DFT results

[r2SCAN meta-GGA] cubic intermetallic SrGa [Pm-3m]: plasmonic quality −ε1/ε2 at 555 nm = 0.35, reflectance at 555 nm = 53 %, transmittance of daylight through a film 10 nm thick = 34 %, contrast of the reflectance between polarisations at 555 nm = 0 points
[r2SCAN meta-GGA] hexagonal sodium zinc antimonide (NaZn4Sb3) [P63/mmc]: plasmonic quality −ε1/ε2 at 555 nm = 0.00, reflectance at 555 nm = 44 %, transmittance of daylight through a film 10 nm thick = 31 %, contrast of the reflectance between polarisations at 555 nm = 2 points
[r2SCAN meta-GGA] cubic intermetallic CaGa [Pm-3m]: plasmonic quality −ε1/ε2 at 555 nm = 1.21, reflectance at 555 nm = 69 %, transmittance of daylight through a film 10 nm thick = 41 %, contrast of the reflectance between polarisations at 555 nm = 0 points, ratio of the second-greatest to the greatest of the three principal plasma energies = 1
[r2SCAN meta-GGA] tetragonal calcium copper silicide (CaCu2Si2) [I4/mmm]: plasmonic quality −ε1/ε2 at 555 nm = 0.00, reflectance at 555 nm = 33 %, transmittance of daylight through a film 10 nm thick = 47 %, contrast of the reflectance between polarisations at 555 nm = 6 points, ratio of the second-greatest to the greatest of the three principal plasma energies = 0.85